Computed values

Within ωB97X-D3(BJ), gaseous SrCp⁻ (singlet, anion of: (cyclopentadienyl)strontium) is found to have a Hirshfeld charge on the Sr atom of -0.38 e and a Hirshfeld charge on the cyclopentadienyl ligand of -0.62 e.
Within ωB97X-D3(BJ), gaseous SrMe2 (name: dimethylstrontium) is found to have a Hirshfeld charge on the Sr atom of 0.94 e and a Hirshfeld charge on each methyl ligand of -0.47 e.
Within ωB97X-D3(BJ), gaseous Sr(OH)2 (name: dihydroxostrontium) is found to have a Hirshfeld charge on the Sr atom of 0.96 e and a Hirshfeld charge on each hydroxo ligand of -0.48 e.
Within ωB97X-D3(BJ), gaseous SrCp2⁻ (doublet, anion of: bis(cyclopentadienyl)strontium) is found to have a Hirshfeld charge on the Sr atom of 0.12 e, a Hirshfeld charge on each cyclopentadienyl ligand of -0.56 e, a Hirshfeld spin population on the Sr atom of 0.82 and a Hirshfeld spin population on each cyclopentadienyl ligand of 0.09.
Within ωB97X-D3(BJ), gaseous SrBr⁺ (singlet, cation of: strontium monobromide) is found to have a Hirshfeld charge on the Sr atom of 1.31 e and a Hirshfeld charge on the Br atom of -0.31 e.
Within ωB97X-D3(BJ), gaseous Sr(C5Me5) (name: (pentamethylcyclopentadienyl)strontium) is found to have a Hirshfeld charge on the Sr atom of 0.31 e, a Hirshfeld charge on the pentamethylcyclopentadienyl ligand of -0.32 e, a Hirshfeld spin population on the Sr atom of 0.93 and a Hirshfeld spin population on the pentamethylcyclopentadienyl ligand of 0.07.